Q: What does PET-OMAD-S (machine-learned potential) give for TaVF [Cm] (+2% biaxial strain in the (001) plane)?
A: The average volume per atom is 13.7 Å3/atom.